Calculated properties

crystal  symmetry  method  remark  E$_{form}$ [eV atom⁻¹]
Y2Sc5InN8  C222  optB86b-vdW  -  -1.77
AlNbO$_4$  P$\bar{4}$m2  GGA-PBE  doubtful: it includes the strain energy of another functional's geometry  -2.64
ScMnO3  P63cm  PBE+U  -  -2.99
GeSnS$_2$  Pma2  MACE-MPA-0 (machine-learned potential)  doubtful: it includes the strain energy of another functional's geometry  -0.31
GaAlNSb  Pmm2  GGA-PBEsol  -  -0.18
MnCr$_2$Co  P3m1  r2SCAN meta-GGA  doubtful: it includes the strain energy of another functional's geometry  0.53
TiNbGe$_2$Si$_2$  C2  revPBE  doubtful: it includes the strain energy of another functional's geometry  -0.41
Zn6PAs3  R-3m  r2SCAN meta-GGA  -  -0.05